First-principles data

Task: estimate the HSE result for Au6In2Bi (C2/m).
Answer: electronic DOS in a window of about ±0.2 eV centered on the Fermi energy 0.299 states/eV per atom

Q: What does LDA (VWN) give for MgSn3 (Pm-3m) (remark: doubtful)?
A: The electronic DOS in a window of about ±0.2 eV centered on the Fermi energy is 0.525 states/eV per atom and the mean carrier speed at the Fermi energy is 7.968 10⁵ m/s.

Task: estimate the GGA-PBEsol result for Sc3CoAg2 (P4/mmm) (on the lattice of Sc3CoCu2).
Answer: electronic DOS in a window of about ±0.2 eV centered on the Fermi energy 0.815 states/eV per atom

Q: What does r²SCAN give for Sc3S (Cmcm)?
A: The electronic DOS in a window of about ±0.2 eV centered on the Fermi energy is 0.880 states/eV per atom.

Task: estimate the DFT-LDA result for In2Au4SbBi (Fmmm) (remark: doubtful).
Answer: electronic DOS in a window of about ±0.2 eV centered on the Fermi energy 0.429 states/eV per atom

Task: estimate the r2SCAN+SOC result for TaTi2Se6 (C2/m) (-3.6% biaxial strain in the (001) plane, other dimensions held).
Answer: electronic DOS in a window of about ±0.2 eV centered on the Fermi energy 0.380 states/eV per atom

Q: What does HSE give for Au6CdPb (Pmm2)?
A: The electronic DOS in a window of about ±0.2 eV centered on the Fermi energy is 0.295 states/eV per atom, the modulus of rigidity (Hill average) is 14.56 GPa, the modulus of elasticity (Hill average) is 41.38 GPa, the Poisson's ratio (Voigt–Reuss–Hill average) is 0.421, the longitudinal acoustic velocity (polycrystalline average) is 2.572 km/s and the isotropic aggregate VS is 0.950 km/s.

Task: estimate the DFT-LDA result for CrAu3 (Pm-3m) (+2% biaxial strain in the (001) plane).
Answer: electronic DOS in a window of about ±0.2 eV centered on the Fermi energy 0.500 states/eV per atom, mean carrier speed at the Fermi energy 4.661 10⁵ m/s, degree of spin polarisation around EF 2.82 %, maximum local spin moment 3.731 μ_B, MAE per atom (> 0 for easy axis) -0.106 meV/atom and Ku -1.050 MJ/m³